First-principles data

Task: estimate the LDA result for TlP6Br (Pc, #7).
Answer: density 4.28 g/cm³

Q: What does HSE06 give for Sn3Ir2Te3 (R-3, #148)?
A: The calculated band gap is 0.59 eV.

Task: estimate the r2SCAN+rVV10 result for Li10Tl2S7 (P3m1).
Answer: volume 18.1 Å³/atom

Q: What does PBE give for LiBaVS4 (I-4)?
A: The density is 2.92 g/cm³, the energy above competing phases is -7 meV/atom and the cohesive energy is 4.33 eV/atom.

Task: estimate the r2SCAN result for TiCrH4 (I41/amd, #141).
Answer: largest atomic moment 2.35 μB, magnetisation 0.00 T, size of the spin polarisation at Fermi level 0.0 % and lead of parallel spins over the best other order -37 meV per magnetic atom

Q: What does HSE06 give for Na2PbHfSi2O8 (P-3m1, #164)?
A: The volume is 12.8 Å³/atom.

Task: estimate the r2SCAN+U result for AgNiCrF6 (F-43m, #216).
Answer: density 4.68 g/cm³ and energy above competing phases 36 meV/atom

Task: estimate the r2SCAN result for Zr2Mn3Co3Ir2 (Imm2).
Answer: net moment 1.46 μB/atom